r²SCAN-D4//ωB97X-D3(BJ) run on gas-phase dissociative ionization e⁻ + Si(OH)(OMe)2 → Si(OMe)2 + OH⁺ + 2 e⁻ (remark: not checked against measurements) finished: thermochemical threshold energy at 0 K = 16.55 eV
PBE0-D3(BJ)//ωB97X-D3(BJ) run on the gas-phase dissociative ionization e⁻ + MoO2I → MoO2 + I⁺ + 2 e⁻ (remark: not checked against measurements; includes a large, rough spin-orbit shift) finished: thermochemical threshold energy at 0 K = 13.56 eV